Computed values

| crystal | space group | system | functional | remark | result | expt. |
|---|---|---|---|---|---|---|
| α-arsenic selenide | - | interstitial hydrogen atom | G0W0 from r2SCAN + r2SCAN+rVV10 relaxation energies | a lower state may be missing; not converged with the cell's size; not checked against measurements | E(1+/1−) - E_VBM 1.19 eV | - |
| an adatom of Ni on free-standing monolayer GaSe | - | - | rev-vdW-DF2 | the same atoms are lower as another defect; such values missed their lab check | E(1+/0) - E_VBM 0.19 eV; E_CBM - E(1+/0) 1.67 eV; ε(+1/0) − E_vac -5.83 eV; E(0/1−) - E_VBM 1.88 eV; E_CBM - E(0/1−) -0.02 eV; ε(0/-1) − E_vac -4.14 eV | - |
| zincite (zinc oxide) | - | manganese atom occupying a zinc lattice site, μ_tot(q = +2) = 3 μB, μ_tot(q = +1) = 4 μB | r2SCAN meta-GGA | one charge would lose its carrier to a band; this method missed its lab check | E(2+/1+) - E_VBM -0.16 eV; E_CBM - E(2+/1+) 1.42 eV | - |
| diamond cubic silicon | Fd-3m, cubic | substitutional sulfur impurity, μ_tot(q = +2) = 0 μB, μ_tot(q = +1) = 1 μB | DD-r2SCAN | - | E(2+/1+) - E_VBM 0.46 eV; E_CBM - E(2+/1+) 0.69 eV | Si (Fd-3m): defect level below the conduction band = 0.3 eV (for S, double donor), defect level below the conduction band = 318 meV (for S, double donor, neutral state D0 (0/+), substitutional) |
| monoclinic zirconium dioxide | P2_1/c, monoclinic | palladium atom occupying a zirconium lattice site | HSE06 hybrid DFT | less sure for a partly filled d or f shell; the host's gap may be too narrow | E(2−/3−) - E_VBM 4.18 eV; E_CBM - E(2−/3−) 1.08 eV; E(3−/4−) - E_VBM 4.95 eV; E_CBM - E(3−/4−) 0.32 eV | - |
| β-Ga2O3 | C2/m | interstitial C, in its lowest form at each charge | DD-r2SCAN | not checked against measurements | E(4+/2+) - E_VBM 2.92 eV; pressure coefficient of the (+4/+2) charge transition level with respect to the valence band edge -8 meV/GPa; shift per unit pressure of the (+4/+2) trap depth measured from the conduction band edge, E_C − E_T 53 meV/GPa | - |
| wurtzite aluminum nitride | - | nitrogen-on-aluminum antisite, M_tot = 1 μ_B at q = -3, M_tot = 0 μ_B at q = -4, metastable state at q = -3 | HSE06 hybrid DFT | an unsure charge correction | E(3−/4−) - E_VBM 5.10 eV; E_CBM - E(3−/4−) 0.50 eV | - |
| wurtzite GaN | P63mc | interstitial Mo, net spin 2 μB at charge +4 and 3 μB at charge +3, in a metastable form at charge +4 | DD-r2SCAN | - | E(4+/3+) - E_VBM 0.48 eV; E_CBM - E(4+/3+) 3.21 eV | - |
| cubic yttria | - | nickel atom occupying an yttrium lattice site, energetically preferred configuration in each charge state | HSE06 hybrid DFT | not checked against measurements | E(1+/0) - E_VBM 1.08 eV; pressure coefficient of the (+1/0) charge transition level with respect to the valence band edge 37 meV/GPa; shift per unit pressure of the (+1/0) trap depth measured from the conduction band edge, E_C − E_T -9 meV/GPa | - |
| 2H-tungsten diselenide | P6_3/mmc, hexagonal | bismuth atom occupying a tungsten lattice site | r2SCAN+rVV10 with HSE06 band edges | spin-orbit coupling matters here, and is left out; a lower state may be missing; a charge may not be stable; this method missed its lab check | E(1+/0) - E_VBM 0.06 eV; E_CBM - E(1+/0) 1.44 eV | - |
| ordered Ge0.25Si0.75 | P-4m2, tetragonal | chromium atom occupying a germanium lattice site, ordered alloy | HSE06 hybrid DFT | less sure for a partly filled d or f shell; this method missed its lab check | E(0/1−) - E_VBM 0.69 eV; E_CBM - E(0/1−) 0.23 eV | - |
| 1T-SnS2 (monolayer, free-standing), defect: Bi adatom | - | - | HSE06 hybrid DFT | a shallow level, mostly set by the cell's size; depends on the cell's size; such values missed their lab check | E(1+/0) - E_VBM 2.05 eV; E_CBM - E(1+/0) 0.47 eV; ε(+1/0) − E_vac -5.39 eV | - |
| β-silicon nitride | P6_3/m, hexagonal | silicon vacancy defect, μ_tot(q = -1) = 1 μB, μ_tot(q = -2) = 0 μB | r2SCAN meta-GGA | this method missed its lab check | E(1−/2−) - E_VBM 1.13 eV; E_CBM - E(1−/2−) 3.86 eV | - |
| wurtzite cadmium selenide | P6_3mc, hexagonal | interstitial silicon atom | DD-RSH-CAM | a lower state may be missing; spin-orbit coupling matters here, and is left out; this method missed its lab check | E(2+/0) - E_VBM 1.86 eV; E_CBM - E(2+/0) 0.24 eV | - |
| 4H-silicon carbide | P6_3mc, hexagonal | silicon vacancy defect, quasi-cubic (k) Si site, total magnetic moment 3 μB for q = -1 and 2 μB for q = -2, metastable configuration for q = -1 | r2SCAN meta-GGA | this method missed its lab check | E(1−/2−) - E_VBM 2.00 eV; E_CBM - E(1−/2−) 0.60 eV | - |
| zincblende gallium arsenide | F-43m, cubic | titanium atom occupying a gallium lattice site | r2SCAN with HSE06 band edges | spin-orbit coupling matters here, and is left out; less sure for a partly filled d or f shell; this method missed its lab check | E(1+/0) - E_VBM 0.56 eV; E_CBM - E(1+/0) 0.80 eV; E(0/1−) - E_VBM 1.18 eV; E_CBM - E(0/1−) 0.17 eV | GaAs (F-43m): defect level above the valence band = 0.6 eV (for Ti, donor, Ti3+/Ti4+, Ga site, capacitance spectroscopy), defect level below the conduction band = 1 eV (for Ti, donor, substitutional, DLTS and capacitance transient), defect level above the valence band = 1.29 eV (for Ti, acceptor (-/0), substitutional on cation site) |